{"compound": "a-GaZnO (Ga:Zn = 5:1)", "system": "O atom (of a hydroxyl; neighbours Ga at 1.84 Å (which has 4 O), Ga at 1.95 Å (5 O); H at 0.977 Å; 0.98 Å from the defect) at interstitial H (charge +1; as a hydroxyl; nearest metals Ga at 2.4 Å, Ga at 2.4 Å, Ga at 2.8 Å, Zn at 2.9 Å and Ga at 3.0 Å)", "method": "LAK ΔSCF on r²SCAN geometries", "remark": "a learned potential made the glass; without the cell's charged background, about 0.2 eV higher per unit of positive charge", "ΔBE(O 1s) relative to the O mean in the defect-free film [eV]": 2.04}
{"compound": "monoclinic HfO2(001) film on an amorphous SiO2 substrate", "system": "O atom (bonded to 3 Hf at 2.02 to 2.09 Å; 2.5 Å from the defect's centre; 3.3 Å into the monoclinic HfO2 from the interface) at an O vacancy (charge -2; 2.5 Å into the monoclinic HfO2 from the interface) in a stack", "method": "PBEsol ΔSCF on HSE06 geometries", "remark": "atoms' shifts narrowly missed their lab check; one small model of the interface", "O 1s core-electron binding energy (CEBE) minus its mean inside the monoclinic HfO2 without the defect [eV]": -0.80, "frozen-orbital (initial-state) contribution to the O 1s BE shift relative to the mean line of the defect-free monoclinic HfO2 interior [eV]": -0.75, "core-hole screening contribution to the O 1s binding energy shift, referenced to the average over interior sites of defect-free m-HfO2 [eV]": -0.05}
{"compound": "HfO2 layer on the (001) surface of silicon", "system": "O atom (bonded to 1 Si at 1.63 Å and 1 Hf at 1.98 Å with an angle of 148°; 3.2 Å from the defect's centre; 0.9 Å into the amorphous HfO2 from the interface) at a Si dangling bond (backed by three Si) (charge -1; 0.3 Å into the Si from the interface) in a stack", "method": "PBEsol ΔSCF on HSE06 geometries", "remark": "atoms' shifts narrowly missed their lab check; one small model of the interface", "defect-induced shift in the O 1s binding energy of the same atom [eV]": -0.29, "initial-state term of ΔE_B(O 1s) relative to the same atom in the defect-free model [eV]": -0.23, "ΔE_B^final(O 1s), screening term only, vs. the same atom without the defect [eV]": -0.06}
{"compound": "amorphous In-Ga oxide (In:Ga = 2:1)", "system": "O atom (neighbours Ga at 1.84 Å (which has 4 O), In at 2.18 Å (6 O), In at 2.26 Å (5 O); 2.58 Å from the defect) at interstitial H (charge -1; as H on metal; nearest metals Ga at 1.6 Å, In at 2.5 Å, In at 2.8 Å, In at 3.0 Å and Ga at 3.2 Å)", "method": "r²SCAN ΔSCF", "remark": "not checked against measurements; a learned potential made the glass; usually not the lowest form at this charge; without the cell's charged background, about 0.2 eV higher per unit of positive charge", "ΔBE(O 1s) relative to the O mean in the defect-free film [eV]": 0.09}